Computed values

Within HSE, the point defect P_{Se} in Se1 Te1 W1 (space group #59) (substitution level 1/8) (remark: doubtful: a missing or small moment may come from starting with too little spin, or none) is found to have a calculated width of the largest electronic gap close to E_F of 0.720 eV, a net magnetic moment of the simulation cell (spin only) of 0.000 Bohr magnetons and a highest spin moment of any atom of 0.000 Bohr magnetons.
Within PET-OMAD-S (machine-learned potential), RuRh3 (space group I4/mmm) is found to have an arithmetic mean of the Voigt and Reuss shear moduli of 187.2 GPa, a Young's modulus (Voigt–Reuss–Hill average) of 461.6 GPa, a second-order elastic constant C11 of 498.8 GPa, a second-order elastic constant C12 of 181.6 GPa, a second-order elastic constant C13 of 185.4 GPa and a second-order elastic constant C33 of 489.5 GPa.
Al2 Mg2 S3 Te2 (space group #164) was studied in r2SCAN+rVV10 (remark: doubtful: it includes the strain energy of another functional's geometry), where its ΔH_f equals -1.19 eV per atom.
Within GGA-PBEsol, Mo1 Ta1 W2 (space group #71) is found to have a lowest optical phonon frequency at Γ (imaginary shown as negative) of 153.2 cm⁻¹.
Within HSE, the (11-20) surface plane of Mg2 S2 Te3 Zn3 (space group #160) (t_film = 8.4 Å) is found to have an ionisation energy of 6.11 eV.
Pd5SnSe2 (space group I4/mmm) was studied in HSE06+D3(BJ) (remark: doubtful: it includes the strain energy of another functional's geometry), where its ΔH_f equals -0.53 eV per atom.
Within vdW-DF3-opt1, the point defect Mo_{Nb} (site 1 of 2) in N4 Nb2 W1 Zr1 (space group #156) (substitution level 1/8) is found to have a DOS near E_F (about ±0.4 eV) of 0.322 states/eV per atom.
Within BLYP, the (100) surface plane of Cu2 Ge1 S1 Se2 (space group #44) (t_film = 11.7 Å) is found to have a DOS near E_F (about ±0.2 eV) of 0.444 states/eV per atom.
Within r2SCAN+rVV10, Mo3S2SeTe3 (space group Cm) is found to have a CBM effective mass of 0.60 mₑ.
Within HSE, the point defect v_{Sr}^0 in Ni1 Rh4 Sb3 Sr2 (space group #115) (30-atom supercell) (remark: doubtful) is found to have a net magnetic moment of the simulation cell (spin only) of 3.322 Bohr magnetons.
Within HSE12, Ag4 Cu1 (space group #87) is found to have a calculated energy gap of 0.00 eV.
Within GGA-PBEsol, the point defect Pt_{Fe}^0 in Fe2 Ni3 Pt3 (space group #47) (relative to the pure elements, supercell of 32 atoms) is found to have a ΔE_f of 0.41 eV.
Measurements on Si0.4Ge0.6 (alloy, amorphous) find an optical gap of 1.41 eV (film, hydrogenated alloy). The point defect In_{Ge} (site 1 of 3) in Ge3 Si2 (space group #15) (substitution level 1/18) was studied in HSE, where its calculated width of the largest electronic gap close to E_F equals 0.777 eV and its calculated energy separation between the highest filled and lowest empty states equals 0.000 eV.
The (110) surface plane of Al2 Fe1 Ru1 (space group #225) (t_film = 6.2 Å) was studied in GGA-PBEsol, where its net magnetization equals 0.56 μB per atom.
Within r²SCAN, the point defect Zr_{Nb} in Nb1 Pd2 (space group #71) (substitution level 1/9) is found to have a DOS near E_F (about ±0.4 eV) of 0.607 states/eV per atom.
Within HSE06+D3, Bi1 S4 Sb1 (space group #8) is found to have a calculated energy gap of 1.72 eV.
Within HSEsol+SOC, the (100) surface plane of Ga3 In2 P5 (space group #119) (t_film = 5.9 Å) (remark: doubtful: it includes the strain energy of another functional's geometry) is found to have a γ_surf of 0.90 J m⁻².
Cu2 Nb1 (space group #191) was studied in r2SCAN+SOC, where its ΔH_f equals -0.02 eV per atom.
Within GGA-PBEsol, the (100) surface plane of Fe1 Mn1 Sn4 (space group #97) (t_film = 12.9 Å) is found to have a mean NN distance of 2.633 Å, a slab thickness d between the centres of the outermost atoms of 12.04 Å and a shortest interatomic contact of 2.548 Å.
The (11-20) surface plane of SrZnO2 (strontium zinc oxide) (space group #166) (t_film = 5.7 Å) was studied in r²SCAN, where its γ_surf equals 0.63 J m⁻².
Within HSE06+D3, a 2D form of Se8 Sn3 Zr1 (space group #10) (2 monolayers) is found to have a cleavage energy of 0.23 J m⁻².
Within r²SCAN, the (100) surface plane of Sr1 Te2 (space group #140) (t_film = 6.9 Å) is found to have an ionisation energy of 5.41 eV.
The point defect v_{Cl}^0 in a sheet of CoCl3 (cobalt(III) chloride) (32-atom supercell) was studied in HSE, where its calculated energy separation between the highest filled and lowest empty states equals 0.685 eV, its net magnetic moment of the simulation cell (spin only) equals 3 Bohr magnetons and its highest spin moment of any atom equals 1.314 Bohr magnetons.
Within r²SCAN, the (110) surface plane of Cu2 Hf1 (space group #139) (t_film = 11.5 Å) is found to have a mean NN distance of 2.615 Å, a slab thickness d between the centres of the outermost atoms of 9.327 Å and a shortest interatomic contact of 2.572 Å.
TiMo2TaS8 (space group P-6m2) was studied in HSE, where its DOS near E_F (about ±0.4 eV) equals 0.209 states/eV per atom.
The (010) surface plane of Cr5 V1 (space group #65) (t_film = 18.0 Å) was studied in vdW-DF3-opt1, where its DOS near E_F (about ±0.2 eV) equals 0.726 states/eV per atom.
Ba2 Br2 Hg1 O2 (space group #12) was studied in r2SCAN+D4, where its calculated minimum direct energy gap equals 4.277 eV.
Within GGA-PBEsol, the point defect Hg_{Cu} in a sheet of CuC4N2H4Cl2 (substitution level 1/4) (remark: doubtful: two programs disagree under PBEsol) is found to have a net magnetic moment of the simulation cell (spin only) of 1 Bohr magnetons and a highest spin moment of any atom of 0.537 Bohr magnetons.
The point defect S_{P} (site 2 of 3) in As3 In7 P3 Sb1 (space group #44) (substitution level 1/6) was studied in GGA-PBEsol, where its ΔE_sub equals -0.06 eV.
Within GGA-PBEsol, the point defect B_{i}^0 in Mg1 Sc2 Sn1 (space group #123) (relative to the pure elements, supercell of 32 atoms) is found to have a ΔE_f of 0.95 eV.
Within r²SCAN, the (010) surface of SnSiO4 (space group Cmmm) (12.9 Å film) is found to have an electron affinity χ of 5.37 eV.
Within HSE, Mn1 Se4 Y2 (space group #227) is found to have a net magnetization of 0.71 μB per atom.